Calculated properties

- Zn3AgHf2 [Fmmm, orthorhombic]: DFT-r2SCAN reflectance (λ = 450 nm) 46 %, reflectance (λ = 550 nm) 55 %, reflectance (λ = 633 nm) 60 %, reflectance (λ = 650 nm) 60 %